zinc hexafluorostannate in R-3, no. 148, Zn_{Sn} center, in the growth regime where the defect forms most readily / r²SCAN with HSE06 band edges (remark: further charges may be stable) / defect formation energy E^f for a mid-gap Fermi level 1.42 eV
PbSnTe2 in R3m, no. 160, Gd_{Sn} center, in the growth regime where the defect forms most readily / r²SCAN+rVV10 with HSE06 band edges (remark: further charges may be stable) / defect formation energy E^f for a mid-gap Fermi level 0.24 eV
Te2SO7 in Pmn21, V on Te's site, in the growth that favours it most / r²SCAN+rVV10 with HSE06 band edges (remark: further charges may be stable) / defect formation energy E^f for a mid-gap Fermi level 1.06 eV
Bi2Si2O7 in C2/m, no. 12, Sn_{Bi} center, in the growth regime where the defect forms most readily / r²SCAN with HSE06 band edges / defect formation energy E^f for a mid-gap Fermi level 0.09 eV